## CoSn2 (space group Fm-3m)
r²SCAN results
density of electronic states g(E) within roughly 0.4 eV on either side of the Fermi level: 0.612 states/eV per atom

## ordered Ga0.8Al0.2N (space group I-4)
HSE results
mass per unit volume: 5.589 g cm⁻³
average nearest-neighbor distance: 1.916 angstrom
lattice parameter along the a axis: 7.068 angstrom
c: 4.471 angstrom
average distance from the N site to its 4 nearest neighbors: 1.936 angstrom

## Zn4Te3O (space group P-43m)
r²SCAN results
remark: without LO-TO splitting
highest phonon wavenumber at q = 0 (without LO–TO splitting): 335 1/cm

## Hg4CdMgTe6 (space group P3m1)
optB88-vdW results
theoretical bandgap: 0.0 eV